Calculated properties

We ran r2SCAN+SOC on Ag2F8Mg (P21/c, No. 14) and found that its hole-band spin splitting is 0.00 meV, its linear-in-k valence-band spin-splitting parameter is 0.00 eV Å, its spin splitting of the conduction band is 0.00 meV and its conduction-band spin-splitting coefficient α is 0.00 eV Å.
We ran r2SCAN+SOC on Cl6InNaPb2 (R3, No. 146) and found that its hole-band spin splitting is 0.00 meV and its spin splitting of the conduction band is 490 meV.
When struvite-type TlMgAsO4·6H2O is calculated with r2SCAN+SOC, the hole-band spin splitting is 2 meV, the spin splitting of the conduction band is 12 meV and the conduction-band spin-splitting coefficient α is 0.16 eV Å.
We ran r2SCAN+SOC on Ag2Al2S3Se (C2, No. 5) and found that its hole-band spin splitting is 34 meV and its spin splitting of the conduction band is 0.00 meV.